{"compound": "InSbO4", "space_group": "P-421m", "system": "(110) surface", "method": "DD-RSH-CAM, with the vacuum from r²SCAN+rVV10", "ionisation energy by DD-RSH-CAM [eV]": 10.00, "electron affinity by DD-RSH-CAM [eV]": 6.07}
{"compound": "Sb₂Te₅O₁₆F₈(001) surface", "space_group": "P-1", "method": "DD-RSH-CAM, with the vacuum from r²SCAN+rVV10", "ionisation energy by DD-RSH-CAM [eV]": 13.01, "electron affinity by DD-RSH-CAM [eV]": 7.74}